Simulation summary

An O atom (bonded to 3 In and 1 Zn at 2.02 to 2.21 Å) in amorphous In-Ga-Zn oxide (In:Ga:Zn = 3:2:1) (defect-free, quenched sample 4) was studied in LAK on r2SCAN geometries (remark: such values missed their lab check; a learned potential made the glass), where its ¹⁷O quadrupolar coupling constant C_Q equals 1.53 MHz.

Within HSE06 on r2SCAN geometries, an O atom (bonded to 1 In, 1 Ga and 2 Zn; to 1 Ga and 3 Zn without the defect; 3.75 Å from the defect) at an O vacancy (charge +2; the missing O was bonded to 2 In and 1 Zn; nearest metals Zn at 2.1 Å, In at 2.4 Å, In at 2.8 Å, Zn at 3.1 Å and Zn at 3.1 Å) in a-In–Ga–Zn–O with cation ratio In:Ga:Zn = 2:1:3 (remark: such values missed their lab check; a learned potential made the glass; includes a lasting rearrangement of the glass) is found to have a ¹⁷O quadrupolar coupling constant C_Q of -1.02 MHz.

Within r2SCAN with semicore states, an O atom (bonded to 2 Ga and 1 Zn at 1.86 to 1.98 Å) in a-In–Ga–Zn–O with cation ratio In:Ga:Zn = 1:2:1 (pristine, quenched model 7) (remark: such values missed their lab check; a learned potential made the glass) is found to have a ¹⁷O quadrupolar coupling constant C_Q of 5.40 MHz.

Within r2SCAN with semicore states, an O atom (bonded to 2 Ga and 1 Zn at 1.82 to 2.00 Å) in amorphous In-Ga-Zn oxide (In:Ga:Zn = 1:3:2) (defect-free, quenched sample 8) (remark: such values missed their lab check; a learned potential made the glass) is found to have a ¹⁷O quadrupolar coupling constant C_Q of 5.58 MHz.

An O atom (bonded to 4 In; 3.61 Å from the defect) at an O vacancy holding two H (charge +2; as one H on metal and a hydroxyl; the missing O was bonded to 2 In and 1 Zn; nearest metals Zn at 1.9 Å, In at 2.3 Å, In at 2.5 Å, Zn at 2.7 Å and In at 3.4 Å) in amorphous ternary oxide containing indium and zinc in a mole ratio of 5 to 1 was studied in LAK on r2SCAN geometries (remark: such values missed their lab check; a learned potential made the glass), where its ¹⁷O quadrupolar coupling constant C_Q equals -2.79 MHz.

Within LAK on r2SCAN geometries, an O atom (neighbours Zn at 1.89 Å (which has 4 O), Ga at 1.90 Å (5 O), Zn at 1.94 Å (4 O); 3.5 Å from the defect) at an O vacancy (charge 0; the missing O was bonded to 1 Ga and 3 Zn; nearest metals Zn at 1.6 Å, Ga at 1.6 Å, Zn at 2.4 Å, Zn at 2.4 Å and Ga at 3.2 Å) in amorphous Ga-Zn oxide (Ga:Zn = 1:5) (remark: such values missed their lab check; a learned potential made the glass) is found to have a ¹⁷O quadrupolar coupling constant C_Q of 3.40 MHz and an asymmetry parameter η of the electric field gradient tensor of 0.38.

Within r2SCAN with semicore states, an O atom (bonded to 2 Ga and 1 Zn at 1.84 to 2.00 Å) in amorphous ternary oxide containing gallium and zinc in a mole ratio of 1 to 2 (pristine, quenched model 3) (remark: such values missed their lab check; a learned potential made the glass) is found to have a ¹⁷O quadrupolar coupling constant C_Q of 5.63 MHz.

Within r2SCAN, an O atom (bonded to 2 Ga and 2 Zn; 3.86 Å from the defect) at an O vacancy holding one H (charge +1; as H on metal; the missing O was bonded to 2 Ga and 1 Zn; nearest metals Ga at 1.7 Å, Zn at 2.0 Å, Ga at 2.5 Å, Zn at 2.9 Å and Ga at 3.1 Å) in amorphous ternary oxide containing gallium and zinc in a mole ratio of 2 to 1 (remark: such values missed their lab check; a learned potential made the glass; includes a lasting rearrangement of the glass) is found to have a ¹⁷O quadrupolar coupling constant C_Q of 2.88 MHz and an asymmetry parameter η of the electric field gradient tensor of 0.68.

An O atom (bonded to 1 In and 2 Ga; 2.81 Å from the defect) at interstitial H (charge -1; as a hydroxyl; nearest metals Ga at 2.4 Å, In at 2.6 Å, Ga at 2.7 Å, Ga at 2.8 Å and Ga at 3.1 Å) in amorphous ternary oxide containing indium and gallium in a mole ratio of 1 to 2 was studied in HSE06 on r2SCAN geometries (remark: such values missed their lab check; a learned potential made the glass; metals trap two of the electrons, and in HSE06 such forms are almost never as stable as charge +1; includes a lasting rearrangement of the glass), where its ¹⁷O quadrupolar coupling constant C_Q equals 4.86 MHz.

Within r2SCAN, an O atom (bonded to 2 In and 2 Zn; 2.40 Å from the defect) at interstitial H (charge -1; as H on metal; nearest metals Zn at 1.7 Å, In at 1.9 Å, Zn at 2.6 Å, In at 3.2 Å and In at 3.3 Å) in a-In–Ga–Zn–O with cation ratio In:Ga:Zn = 5:1:3 (remark: such values missed their lab check; a learned potential made the glass; usually not the lowest form at this charge; includes a lasting rearrangement of the glass; the sign means little, as η is near 1) is found to have a ¹⁷O quadrupolar coupling constant C_Q of -3.63 MHz and an asymmetry parameter η of the electric field gradient tensor of 0.96.

Within LAK on r2SCAN geometries, an O atom (bonded to 1 In, 1 Ga and 2 Zn; 3.52 Å from the defect) at interstitial H (charge -1; as a hydroxyl; nearest metals In at 2.6 Å, In at 2.6 Å, Zn at 2.8 Å, In at 2.9 Å and Zn at 3.1 Å) in amorphous In-Ga-Zn oxide (In:Ga:Zn = 2:1:2) (remark: such values missed their lab check; a learned potential made the glass; it may ionize in a larger cell; metals trap two of the electrons, and in HSE06 such forms are almost never as stable as charge +1) is found to have a ¹⁷O quadrupolar coupling constant C_Q of -3.29 MHz.

Within LAK on r2SCAN geometries, an O atom (bonded to 1 In and 3 Zn; 3.86 Å from the defect) at an O vacancy with one H 2.7 Å away (charge -1; as H on metal; the missing O was bonded to 1 In and 3 Zn; the metals nearest to the vacant site are Zn at 1.6 Å, Zn at 1.8 Å, In at 2.0 Å, Zn at 2.2 Å and Zn at 3.1 Å) in amorphous In-Ga-Zn oxide (In:Ga:Zn = 5:1:6) (remark: such values missed their lab check; a learned potential made the glass; it may ionize in a larger cell; metals trap two of the electrons, and in HSE06 such forms are almost never as stable as charge +1) is found to have a ¹⁷O quadrupolar coupling constant C_Q of 1.50 MHz.

Within r2SCAN with semicore states, an O atom (bonded to 1 In and 3 Zn at 1.97 to 2.23 Å) in amorphous In-Zn oxide (In:Zn = 1:1) (defect-free, quenched sample 5) (remark: such values missed their lab check; a learned potential made the glass) is found to have a ¹⁷O quadrupolar coupling constant C_Q of -1.77 MHz.

Within r2SCAN, an O atom (bonded to 1 In and 2 Ga; 2.25 Å from the defect) at interstitial H (charge -1; as a hydroxyl; nearest metals Ga at 2.6 Å, In at 2.6 Å, In at 2.6 Å, Ga at 3.1 Å and In at 3.2 Å) in amorphous ternary oxide containing indium and gallium in a mole ratio of 1 to 1 (remark: such values missed their lab check; a learned potential made the glass; it may ionize in a larger cell; metals trap two of the electrons, and in HSE06 such forms are almost never as stable as charge +1; includes a lasting rearrangement of the glass) is found to have a ¹⁷O quadrupolar coupling constant C_Q of 5.36 MHz and an asymmetry parameter η of the electric field gradient tensor of 0.44.

Within r2SCAN, an O atom (bonded to 3 In; 3.04 Å from the defect) at an O vacancy (charge +2; the missing O was bonded to 3 In and 1 Zn; nearest metals In at 2.3 Å, Zn at 2.4 Å, In at 2.7 Å, In at 2.8 Å and In at 3.0 Å) in amorphous ternary oxide containing indium and zinc in a mole ratio of 2 to 1 (remark: such values missed their lab check; a learned potential made the glass; includes a lasting rearrangement of the glass) is found to have a ¹⁷O quadrupolar coupling constant C_Q of 5.92 MHz and an asymmetry parameter η of the electric field gradient tensor of 0.13.

Within r2SCAN with semicore states, an O atom (bonded to 3 Ga at 1.83 to 1.94 Å) in a-In–Ga–Zn–O with cation ratio In:Ga:Zn = 1:4:1 (pristine, quenched model 8) (remark: such values missed their lab check; a learned potential made the glass) is found to have a ¹⁷O quadrupolar coupling constant C_Q of 5.88 MHz.